Task: estimate the revTPSS result for Li2PbTeO6 (R3) (remark: doubtful: it includes the strain energy of another functional's geometry).
Answer: formation energy -1.36 eV per atom

Task: estimate the PET-OMat-S (machine-learned potential) result for VZrTe8 (P422).
Answer: formation energy -0.39 eV per atom

Task: estimate the DFT-r2SCAN result for ordered CdSe0.5Te0.5 (P-4m2).
Answer: formation energy -0.64 eV per atom

Task: estimate the PBE+D3(BJ) result for ReTaS3Te (P3m1).
Answer: formation energy -0.68 eV per atom